Simulation summary

crystal & symmetry & system & method & result & observed \\
\hline
Ta3WC4 & P-1 & C2/m order with 42% unlike pairs & LDA & density 15.10 g/cm³; mean distance to the nearest neighbour 2.188 Å & - \\
trigonal NbReS$_3$Se & P3m1 & - & PBE+D3(BJ) & density 6.804 g/cm³; mean distance to the nearest neighbour 2.446 Å; lattice constant a 3.292 Å; lattice constant c 11.81 Å; mean distance from the Nb site to its 6 nearest neighbours 2.515 Å & - \\
HfTa3Si4 & Pm & - & PBE & density 10.90 g/cm³; mean distance to the nearest neighbour 2.531 Å; lattice constant a 5.055 Å; lattice constant b 3.827 Å; lattice constant c 6.563 Å; β of the conventional cell 90.55 ° & - \\
tetragonal ordered Ga$_{0.5}$In$_{0.5}$N & P4/mmm & - & PBE & density 7.598 g/cm³; mean distance to the nearest neighbour 2.261 Å; lattice constant a 3.205 Å; lattice constant c 4.522 Å; mean distance from the Ga site to its 6 nearest neighbours 2.265 Å & - \\
NaCl-type cadmium telluride & - & - & PBEsol & density 7.354 g/cm³; mean distance to the nearest neighbour 3.004 Å; lattice constant a 6.007 Å; mean distance from the Cd site to its 6 nearest neighbours 3.004 Å & CdTe (F-43m): density = 5.86 g/cm³ (300 K) \\
orthorhombic ordered In$_{0.25}$Ga$_{0.75}$P & Amm2 & - & PBEsol & density 4.348 g/cm³; mean distance to the nearest neighbour 2.377 Å; lattice constant a 3.921 Å; lattice constant b 7.852 Å; lattice constant c 11.11 Å; mean distance from the P site to its 4 nearest neighbours 2.405 Å & - \\
rhombohedral VZrCN & R3m & - & PBE & density 6.519 g/cm³; mean distance to the nearest neighbour 2.166 Å; lattice constant a 3.126 Å; lattice constant c 15.19 Å; mean distance from the V site to its 6 nearest neighbours 2.143 Å & - \\
rutile germanium dioxide & - & - & r2SCAN & density 6.223 g/cm³; mean distance to the nearest neighbour 1.877 Å; lattice constant a 4.410 Å; lattice constant c 2.870 Å; mean distance from the Ge site to its 6 nearest neighbours 1.888 Å & density = 6.2777 g/cm³ (rutile, 298 K, X-ray density), a = 4.4, c = 2.87 Å (C4 (rutile) type) \\
HfZrO4 & R-3m & - & PBEsol & density 8.638 g/cm³; mean distance to the nearest neighbour 2.176 Å; lattice constant a 3.567 Å; lattice constant c 17.47 Å; mean distance from the Zr site to its 8 nearest neighbours 2.191 Å & - \\
rhombohedral ordered SnSe$_{0.5}$Te$_{0.5}$ & R$\bar{3}$m & - & PBEsol & density 6.442 g/cm³; mean distance to the nearest neighbour 3.025 Å; lattice constant a 4.332 Å; lattice constant c 21.12 Å; mean distance from the Sn site to its 6 nearest neighbours 3.060 Å & - \\
monoclinic La$_2$ScLuO$_6$ & Pm & - & PBE & density 5.911 g/cm³; mean distance to the nearest neighbour 2.135 Å; lattice constant a 6.289 Å; lattice constant b 4.030 Å; lattice constant c 6.855 Å; β of the conventional cell 106.3 ° & - \\
cubic Na2RbBiI6 & #225 & - & PBEsol & density 3.519 g/cm³; mean distance to the nearest neighbour 3.358 Å; lattice constant a 12.77 Å; mean distance from the Na site to its 12 nearest neighbours 4.516 Å & - \\
cubic NaCsGeCl$_6$ & F$\bar{4}$3m & -0.8% biaxial strain in the (110) plane & PBEsol & density 2.803 g/cm³; mean distance to the nearest neighbour 2.493 Å; shortest distance from Cs to its first shell of neighbours 3.578 Å; longest distance from Cs to its first shell of neighbours 3.631 Å; strain normal to the (110) plane 0.721 % & - \\
TiRuWN3 & Pm & - & r2SCAN & density 10.17 g/cm³; mean distance to the nearest neighbour 2.055 Å; lattice constant a 5.630 Å; lattice constant b 2.861 Å; lattice constant c 7.680 Å; β of the conventional cell 98.47 ° & - \\
orthorhombic OsSnSe & Pmn2$_1$ & - & PBEsol & density 11.09 g/cm³; mean distance to the nearest neighbour 2.496 Å; lattice constant a 3.114 Å; lattice constant b 5.778 Å; lattice constant c 6.456 Å; mean distance from the Se site to its 4 nearest neighbours 2.541 Å & - \\
tetragonal ordered Mg$_{0.5}$Hg$_{0.5}$Cl$_2$ & P$\bar{4}$m2 & - & PBE+D3(BJ) & density 3.760 g/cm³; mean distance to the nearest neighbour 2.447 Å; lattice constant a 4.019 Å; lattice constant c 10.03 Å; mean distance from the Mg site to its 4 nearest neighbours 2.365 Å & - \\
orthorhombic RuNbO$_4$ & Cmmm & - & PBEsol & density 6.471 g/cm³; mean distance to the nearest neighbour 1.997 Å; lattice constant a 6.497 Å; lattice constant b 6.595 Å; lattice constant c 3.090 Å; mean distance from the Ru site to its 6 nearest neighbours 1.997 Å & - \\
orthorhombic Bi (bismuth) & Pmma & started as P2/m & PBEsol & density 10.44 g/cm³; mean distance to the nearest neighbour 3.216 Å; lattice constant a 6.342 Å; lattice constant b 3.221 Å; lattice constant c 3.255 Å; shortest distance from Bi to another atom 3.216 Å & Bi (R-3m): density = 9.78 g/cm³ \\
hexagonal In$_2$GaAlSe$_6$ & P$\bar{6}$m2 & - & PBEsol & density 5.471 g/cm³; mean distance to the nearest neighbour 2.565 Å; lattice constant a 4.171 Å; lattice constant c 16.12 Å; mean distance from the Se site to its first shell of neighbours 2.602 Å & - \\
trigonal WSeS (tungsten sulfoselenide) & P$\bar{3}$m1 & - & r2SCAN+D3(BJ) & density 8.498 g/cm³; mean distance to the nearest neighbour 2.468 Å; lattice constant a 3.231 Å; lattice constant c 25.49 Å; mean distance from the W site to its 6 nearest neighbours 2.469 Å & - \\
CuPt-type In$_{0.5}$Ga$_{0.5}$As & - & - & PBE & density 5.192 g/cm³; mean distance to the nearest neighbour 2.540 Å; lattice constant a 4.225 Å; lattice constant c 20.76 Å; mean distance from the As site to its 4 nearest neighbours 2.591 Å & - \\
orthorhombic Pt$_2$Ge & Pnma & - & PBEsol & density 16.79 g/cm³; mean distance to the nearest neighbour 2.450 Å; lattice constant a 6.716 Å; lattice constant b 3.390 Å; lattice constant c 8.040 Å; mean distance from the Pt site to its 13 nearest neighbours 2.891 Å & - \\
hexagonal CaCdAsBr & P$\bar{6}$m2 & - & PBEsol & density 4.267 g/cm³; mean distance to the nearest neighbour 2.759 Å; lattice constant a 4.779 Å; lattice constant c 6.048 Å; mean distance from the Br site to its 5 nearest neighbours 2.865 Å & - \\
MgBi2 & Cmcm & - & r2SCAN & density 8.584 g/cm³; mean distance to the nearest neighbour 3.107 Å; lattice constant a 3.417 Å; lattice constant b 17.87 Å; lattice constant c 5.602 Å; mean distance from the Mg site to its 12 nearest neighbours 3.295 Å & - \\
rhombohedral Li$_2$MgSiGe$_2$ & R3m & - & PBE & density 3.077 g/cm³; mean distance to the nearest neighbour 2.558 Å; lattice constant a 4.313 Å; lattice constant c 21.26 Å; mean distance from the Si site to its 10 nearest neighbours 2.903 Å & - \\
B2Al3P2As3 & Imm2 & - & PBEsol & density 3.591 g/cm³; mean distance to the nearest neighbour 2.222 Å; lattice constant a 3.643 Å; lattice constant b 3.644 Å; lattice constant c 27.12 Å; mean distance from the B site to its 4 nearest neighbours 2.129 Å & - \\
rhombohedral Rb$_2$O (rubidium oxide) & R$\bar{3}$m & - & PBE & density 2.992 g/cm³; mean distance to the nearest neighbour 2.793 Å; lattice constant a 4.281 Å; lattice constant c 19.62 Å; mean distance from the Rb site to its 3 nearest neighbours 2.793 Å & Rb2O (cubic, Fm-3m): density = 4 g/cm³ (298 K) \\
cubic PdAl$_2$ & Fm$\bar{3}$m & - & PBE & density 5.062 g/cm³; mean distance to the nearest neighbour 2.576 Å; lattice constant a 5.948 Å; mean distance from the Pd site to its 8 nearest neighbours 2.576 Å & - \\
hexagonal Na$_6$SiS & P$\bar{6}$m2 & - & PBEsol & density 1.647 g/cm³; mean distance to the nearest neighbour 2.910 Å; lattice constant a 5.070 Å; lattice constant c 8.970 Å; mean distance from the Si site to its 11 nearest neighbours 3.108 Å & - \\
tetragonal Fe$_4$Co$_3$Pt & P4/mmm & - & PBE & density 10.13 g/cm³; mean distance to the nearest neighbour 2.488 Å; lattice constant a 3.951 Å; lattice constant c 6.250 Å; mean distance from the Pt site to its 8 nearest neighbours 2.583 Å & - \\
cubic Zr$_2$CO & Fd$\bar{3}$m & - & PBE & density 6.863 g/cm³; mean distance to the nearest neighbour 2.305 Å; lattice constant a 9.340 Å & - \\
trigonal HfNb$_2$N$_3$ & P$\bar{3}$m1 & - & PBEsol & density 10.44 g/cm³; mean distance to the nearest neighbour 2.206 Å; lattice constant a 3.113 Å; lattice constant c 7.702 Å; mean distance from the Nb site to its 6 nearest neighbours 2.208 Å & - \\